First-principles data

Crystal  Symmetry  System  Method  Remark  Result  experiment
gas-phase dissociation Ru(CO)2(PMe3) → Ru(CO)2 + PMe3  -  -  PBE0-D3(BJ)//ωB97X-D3(BJ)  not checked against measurements  bond dissociation energy at 0 K 1.98 eV  -
amorphous 1:3:2 indium-gallium-zinc oxide  -  O atom (bonded to 1 In, 1 Ga and 1 Zn; 2.19 Å from the defect) at interstitial H (charge +1; as a hydroxyl; nearest metals Ga at 2.3 Å, Zn at 2.7 Å, In at 2.7 Å, Ga at 2.9 Å and In at 2.9 Å)  HSE06 on r2SCAN geometries  such values missed their lab check; a learned potential made the glass  ¹⁷O C_Q 5.11 MHz  -
CO2 adsorbed on Al/Rh-terminated RhAl(110)  -  -  r2SCAN+rVV10//rev-vdW-DF2  the same calculation in rev-vdW-DF2 missed its lab check  adsorbate binding energy (negative = attractive) -0.53 eV; formation energy referenced to gas-phase H$_2$O, CH$_4$ and H$_2$ 1.79 eV  -
the gas-phase dissociation C2F5CH=CH2⁻ (much stretched) → CF3CFCHCH2 + F⁻  -  parent molecule: 3,3,4,4,4-pentafluoro-1-butene  ωB97M-V//ωB97X-D3(BJ)  not checked against measurements; the ion is at best metastable; a dipole-bound anion wouldn't show in this basis  energy change on dissociation at 0 K 0.91 eV  -
parallel bilayer of HfS2 on ZrS2 in AbC CaB stacking  -  anion positions in capital letters, lowest plane first, strained to remove the lattice mismatch  DFT-LDA  not checked against measurements  ΔE$_{stack}$ vs. AbC AbC 70.25 meV per unit cell; vertical separation between the closest atomic planes of neighboring layers 3.339 angstrom; electrostatic potential of the top vacuum region relative to the bottom one 48.5 mV  -
CHC(O)CC(C)O adsorbed on the Mo (321) facet  -  -  rev-vdW-DF2  -  net QTAIM charge on the adsorbate -3.17 e; ΔWF on adsorption, 1.11 nm² per adsorbate 0.26 eV; upper end of the adsorbate's harmonic vibrational spectrum 2896 1/cm  -
a-SiO$_2$ with a surface fluorine concentration of 4.1 at./nm²  -  etch step (*O)2SiF2 + HCl(g) → (*O)SiClF2 + *OH (HCl breaking the Si-O back bond), Si site with initial bond lengths Si-F 1.56, 1.58 Å and Si-O 1.60, 1.61 Å, breaking the 1.61 Å bond, 1.45 nm² cell  transition-state theory on RPBE//r2SCAN+rVV10  r2SCAN+rVV10 missed its lab check on barriers; one patch of a glass that a learned potential made; one site of one small amorphous model; the surface is metastable, as it has a lower form  log10(r/s⁻¹) for barrier crossing per vacant site from the gas at 1 Torr and 25 °C -27.1; log10(r/s⁻¹) for barrier crossing per vacant site from the gas at 1 Torr and 250 °C -14.5; log10(r/s⁻¹) for barrier crossing per vacant site from the gas at 1 Torr and 600 °C -7.7  -
low-density a-InGaZnO$_4$ (ρ = 5.24 g/cm³)  -  H atom (neighbours Zn at 1.57 Å (which has 2 O), In at 2.08 Å (4 O); nearest O at 2.75 and 2.81 Å) at an O vacancy holding one H (charge 0; as H on metal; the missing O was bonded to 1 In and 2 Zn; nearest metals Zn at 1.8 Å, In at 1.9 Å, Zn at 2.1 Å, Zn at 2.5 Å and Zn at 3.2 Å)  HSE06 on r2SCAN geometries  a learned potential made the glass; this form is never the stable one in HSE06  N$_s$↑ − N$_s$↓ in the atom's PAW sphere 0.001 electrons  -
cobalt metal  P6$_3$/mmc, No. 194  B$_{\mathrm{i}}$ center, FM, ground-state site, B–Co CN = 6, μ_B from B$_2$H$_6$ less the released H$_2$  r2SCAN on rescaled RPBE geometries  the same calculation in RPBE missed its lab check on heats of solution; this functional tends to overestimate metals' moments  solution energy without ZPE correction 1.04 eV; heat of solution with the ZPE correction calculated in RPBE 0.72 eV  -
elementary step AlH(CH$_3$)$_2$* + NiCl$_2$* → AlH(CH$_3$)$_2$Cl* + NiCl* on Al/Ni-terminated NiAl(110)  -  -  RPBE//rev-vdW-DF2  only an estimate, as no saddle converged; further bonds break past the saddle  barrier height from the separately adsorbed reactants 1.18 eV  -
a free-standing (111) film of 8 cation layers cut from polar orthorhombic (Pca21) HfO2  -  polar axis c, with 1 × (F⁻ added on the positive face and O replaced by F on the negative face) per 45 Å² cell  r2SCAN+rVV10  not checked against measurements  average bond length d$_{avg}$ in cation layer 1 counted from the face on the positive side of the polarization 2.112 angstrom; average bond length d$_{avg}$ in cation layer 2 counted from the face on the positive side of the polarization 2.130 angstrom; average bond length d$_{avg}$ in cation layer 3 counted from the face on the positive side of the polarization 2.132 angstrom; average bond length d$_{avg}$ in cation layer 4 counted from the face on the positive side of the polarization 2.131 angstrom; average bond length d$_{avg}$ in cation layer 5 counted from the face on the positive side of the polarization 2.131 angstrom; average bond length d$_{avg}$ in cation layer 6 counted from the face on the positive side of the polarization 2.131 angstrom  -
gas-phase dissociation Zn(OMe)2⁻ → Zn(OMe) + OCH3⁻  -  -  ωB97M-V//ωB97X-D3(BJ)  not checked against measurements  energy change on dissociation at 0 K 2.43 eV  -
P at the (11$\bar{2}$3)[1$\bar{1}$00] symmetric tilt grain boundary of hcp Ru  -  preferred interstitial site, areal solute density 1/0.83 nm⁻²  r²SCAN  this method missed its lab check  segregation energy relative to a substitutional site in bulk Ru (negative = favorable segregation) -1.62 eV  -
zinc blende indium monophosphide  F$\bar{4}$3m, No. 216  V$_{\mathrm{In}}$ center, charge -1, spin 1, about C2v symmetry, nucleus: P with 4 In at 2.56 to 2.57 Å, 4.09 Å from the atom with the most spin, mean of 4 alike  HSE  a lower, rearranged state exists; the ground state is unsure  net unpaired spin inside the atomic Voronoi polyhedron 0.041 electrons; N$_s$↑ − N$_s$↓ in the atom's PAW sphere 0.002 electrons; net p-electron spin within the atom's projector augmented-wave sphere 0.024 electrons  -
Cu(111) (bare) versus SiOCH, represented by methylated amorphous SiO$_2$ with 2.8 Si–CH$_3$ and 1.4 OH per nm²  -  initial uptake of bis(cyclopentadienyl)cobalt after the inhibitor bis(dimethylamino)dimethylsilane (100 Pa; a layer with a one-molecule gap in each cell wherever it stays, which leaves SiOCH with none), p$_{precursor}$ = 10 Pa  transition-state theory on optB88-vdW//r2SCAN+rVV10 (no better than guessing on published processes)  r2SCAN+rVV10 missed its lab check on sticking probabilities; first steps on ideal surfaces, not a film's selectivity; one patch of a glass that a learned potential made; the slab may have a lower form; this approach missed its lab check on selectivity; uptake on Cu(111) may be too high  base-10 logarithm of the uptake rate on Cu(111) relative to SiOCH at 150 °C 6.9; base-10 logarithm of the uptake rate on Cu(111) relative to SiOCH at 250 °C 4.5; base-10 logarithm of the uptake rate on Cu(111) relative to SiOCH at 350 °C 3.0  -
F-43m SiGe containing 8.7×10²⁰ cm⁻³ of Sb_Si defects (3.7% of Si sites)  -  long-range-ordered alloy, regularly spaced neutral dopants, constrained to the pristine r2SCAN cell, no SO coupling  LAK on r2SCAN geometries  not checked against measurements  energy of the L-point electron valley measured from the conduction-band edge, without doping 0.451 eV; conduction valley shift (E$_L$ − E$_c$)_doped − (E$_L$ − E$_c$)_undoped -0.006 eV  -
reaction Ir(CH3C(O)CHC(CH2)O)(CO)2* → Ir(CO)2* + CH3C(O)CHC(CH2)O* on Si-terminated IrSi(011) (axes b < a < c)  -  -  optB88-vdW//rev-vdW-DF2  the same calculation in rev-vdW-DF2 missed its lab check; a bond is so stretched that an adsorbate may be little more than its pieces  activation barrier relative to the adsorbed reactant 0.42 eV  -
intermediate in the aqueous cleavage of the In-P bond of InCl2(H2O)-PH2 (a cluster model of InP) by water  -  3 further explicit waters, in pure water, hydrolysis; at this point: with the bond whole and no new group other than water on the metal  ωB97M-V/SMD//B3LYP-D4  -  Wiberg index of the scissile In–P bond to the leaving group 0.49; IAO-derived charge of the indium center 1.22 e; IAO charge on the leaving P 0.22 e  -
W5Si3  I4/mcm  -  r²SCAN  -  length of lattice vector a 9.618 angstrom; lattice parameter c 4.941 angstrom  a = 9.56 Å (tetragonal)
gas-phase dissociation AuMe(CO) → AuMe + CO  -  -  PBE0-D3(BJ)//ωB97X-D3(BJ)  not checked against measurements  bond dissociation energy at 0 K 1.58 eV  -
wurtzite-structure Zn$_{0.67}$Mg$_{0.33}$O with 8.33% of its cation sites occupied by Ca  -  zero stress, one Zn$_{28}$Mg$_{16}$Ca$_4$O$_{48}$ special quasirandom structure (SQS)  DFT-LDA  not checked against measurements  electromechanical coupling coefficient k_t² 17.1 %  -
cobalt disilicide  Fm$\bar{3}$m, No. 225  freestanding 1.23 nm thick membrane with (111) surface orientation, made, atomic layers: 12, termination: Si on Co (both surfaces), as-cut outer layer spacing: 0.77 Å, adsorbate: F (ordered, top surface), coverage: 8.2 atoms/nm²  PBEsol on rescaled r2SCAN geometries  this method missed its lab check on elements' work functions  electron work function W, mean of the top and bottom sides 5.93 eV  -
reaction Al(CH3CH(CH2)CH3)3* + Ti(N(CH3)2)2Cl2* → Al(CH3CH(CH2)CH3)3Cl* + Ti(N(CH3)2)2Cl* on Al-terminated γ-TiAl(110)  -  -  optB88-vdW//rev-vdW-DF2  the same calculation in rev-vdW-DF2 missed its lab check  barrier height from the separately adsorbed reactants 0.32 eV  -
Si$_{36}$N$_{22}$C$_{28}$H$_{54}$ model of a-SiCN:H at 39 at% H  -  reaction Si-C + H2 → Si-H + H-C of one molecule with one Si-C bond, at a 1.92 Å scissile bond chosen as representative, where the attacked silicon has 2 N and 2 C ligands and the leaving carbon binds 4 Si, its other bonds at 98°, 106° and 108° to this one  r2SCAN+rVV10  this method missed its lab check on reaction energies; the glass is a bond-switching model  Gibbs free energy of reaction at 25 °C with each gas at 1 bar 1.81 eV; Gibbs free energy of reaction at 400 °C with each gas at 1 bar 2.32 eV; Gibbs free energy of reaction at 900 °C with each gas at 1 bar 3.02 eV  -
amorphous Al$_2$O$_3$ film surface with an areal OH density of 7.2/nm²  -  isopropoxodimethylaluminium adsorbed on a full inhibitor layer of (dimethylamino)trimethylsilane (bound by SiMe3(NMe2) + H* → SiC3H9* + C2H7N; 2.7 per nm²), cell footprint 1.11 nm²  transition-state theory on optB88-vdW//r2SCAN+rVV10  not checked against measurements; one patch of a glass that a learned potential made; the slab has a lower form; with estimated vibrations  Arrhenius E$_{des}$ for intact molecular desorption at 250 °C 1.30 eV; log10 k$_{des}$ (k$_{des}$ in s⁻¹) for desorption of the intact molecule at 150 °C 7.7; log10 k$_{des}$ (k$_{des}$ in s⁻¹) for desorption of the intact molecule at 250 °C 10.6; log10 k$_{des}$ (k$_{des}$ in s⁻¹) for desorption of the intact molecule at 350 °C 12.6  -
a shorted capacitor of tetragonal (P4mm) PbTiO3 (001) between Pt(001) electrodes  -  17 cation planes thick, ending in PbO, fcc Pt strained to fit the film, abrupt single-domain model, with La in place of all the outermost cations at its top interface, polarized away from the top interface  r2SCAN+rVV10  the same calculation in HSE06 missed its lab check; a band edge is near the Fermi level in r2SCAN+rVV10, so carriers may spill into the film  electron injection barrier at the electrode from which the polarization points away 1.80 eV; electron SBH at the interface on the head side of the polarization vector 0.95 eV; hole SBH at the interface on the tail side of the polarization vector 0.22 eV; Schottky barrier for holes Φ$_{Bp}$ (P toward the contact) 1.07 eV  -
the gas-phase dissociative electron attachment e⁻ + ZrH2F → ZrHF + H⁻  -  -  CCSD(T)//ωB97X-D3(BJ)  not checked against measurements  thermodynamic threshold energy at 0 K 2.48 eV  -
aqueous species Si(C$_2$O$_4$)(OH)$_4$²⁻  -  octahedral, singlet, ligand bound by 2 carboxyl O; ligand, in any protonation state: oxalate  ωB97M-V/SMD//B3LYP-D4 with no outer waters  -  HOMO eigenvalue -9.755 eV; orbital energy of the possibly diffuse LUMO 0.933 eV; continuum solvation energy -828.7 kJ/mol; μ about the COM 5.94 D  -
one niobium atom on free-standing monolayer 1H-WSe$_2$ with one tungsten vacancy  -  deposited from above, final relaxed position, 80 atoms in the periodic sheet  HSE06+rVV10 on r2SCAN+rVV10 geometries  -  ε$_{HOMO}$ relative to E$_{vac}$ on the atom's side -4.96 eV; LUMO energy referenced to vacuum at the atom-bearing face -4.27 eV  -
gaseous Ru(mmp)2  -  mmp: 1-methoxy-2-methyl-2-propoxo  ωB97M-V//PBE0-D3(BJ)  -  energy of the broken-symmetry singlet relative to the triplet 11.9 kJ/mol  -
3C-carborundum  -  Ni$_{\mathrm{Si}}$ center, spin state with total moment 1 μB for defect charge +1 and 2 μB for defect charge 0  DD-r2SCAN  such values missed their lab check  vertical PL energy, conduction band electron captured by the defect at q = +1 1.69 eV; vertical defect-to-conduction-band transition energy, initial charge 0 2.25 eV; E$_{em}$ for hole capture at q = 0 (vertical, if radiative) 0.35 eV; vertical hole photoionization energy of the defect in charge state +1 0.91 eV  -
amorphous Si2N2O  -  reaction Si-N + H2 → Si-H + H-N of one molecule with one Si-N bond, lowest found in a search over such bonds  r2SCAN on r2SCAN+rVV10 geometries  the same calculation in r2SCAN+rVV10 missed its lab check on reaction energies; a learned potential made the glass  E(product) − E(empty glass) − E(free molecule) -0.65 eV  -